First-principles data

We ran DFT-r2SCAN on Nb₂Zn₃Ga₃ [R-3m, #166] and found that its E_form is -0.3 eV per atom.
In experiments on KH2AsO4 (I-42d), the formation enthalpy is -271.2 kcal/mol, or -1.47 eV/atom (298 K). We ran DFT-r2SCAN on ferroelectric KH₂AsO₄ and found that its E_form is -1.5 eV per atom.